Simulation summary

With vdW-DF3-opt1, we obtain for BeCd$_{3}$SeTe$_{3}$ in Cm, #8 a volume of 30 Å³/atom.

With r²SCAN+D3(BJ), we obtain for BaAlSnH in P3m1, #156 a volume of 24 Å³/atom.

With DFT-PBEsol, we obtain for AgMnO$_{2}$ in C2/m, #12 (biaxial ε$_{∥}$ = +2%, (100) plane) (remark: not the ground state) a net moment of 1.0 μB/atom.

Calculations on Mg$_{2}$ZnO$_{3}$ in Cc, #9 (biaxial ε$_{∥}$ = -1.2%, (001) plane) with rigid-ion Morse (force field) yield an energy relative to the unstrained cell of 2.483 meV/atom and a mean in-plane stress, positive in tension of -2.795 GPa.

In experiments on Nb2O5 (phase not stated), the density is 4.55 g/cm³. With rVV10, we obtain for R-niobium pentoxide a density of 4.375 g/cm³, a mean distance to the nearest neighbour of 1.876 Å, a lattice constant a of 13.06 Å, a lattice constant b of 3.855 Å, a lattice constant c of 4.009 Å and a β of the conventional cell of 90.67 °.

Calculations on Li$_{2}$BaTiO$_{4}$ in I-42m, #121 with PBEsol+U yield a volume of 13 Å³/atom.

With DFT-PBEsol, we obtain for MgPb$_{3}$Sn$_{2}$S$_{6}$ in P3m1, #156 a lowest optical phonon at the zone centre (negative if imaginary) of 31.72 cm⁻¹.

With DFT-PBEsol, we obtain for TlYS$_{2}$ in R3m, #160 (lattice fixed to that of CsYS$_{2}$) a calculated smallest direct gap of 2.534 eV.